RPBE//rev-vdW-DF2 gives Ru(dmbd)(CO)3 adsorbed on Ru(0001) precovered with 7.5 CO per nm² (1.59 nm² cell, dmbd: 2,3-dimethylbutadiene) (remark: the same calculation in rev-vdW-DF2 missed its lab check on clean surfaces; a ligand is bound by another atom than usual; an adsorbed state may be short-lived) a change in E$_{ads}$ with respect to the pristine surface (positive = less strongly bound) of 1.62 eV.